{"formula": "Li3Np3TiS8", "sg": "R-3m", "xc": "r²SCAN", "N(EF) with SOC [per eV per atom]": 0.13}
{"formula": "TaFeAl", "sg": "Imma", "xc": "r²SCAN", "N(EF) with SOC [per eV per atom]": 0.49, "cohesive energy Ec including the spin-orbit interaction [eV atom⁻¹]": 5.55}
{"formula": "Sr3Pt4Ge2", "sg": "C2/m", "xc": "r²SCAN", "N(EF) with SOC [per eV per atom]": 0.37}
{"formula": "Zr6PtZn", "sg": "I4/mmm", "xc": "r²SCAN", "N(EF) with SOC [per eV per atom]": 0.73, "cohesive energy Ec including the spin-orbit interaction [eV atom⁻¹]": 5.35}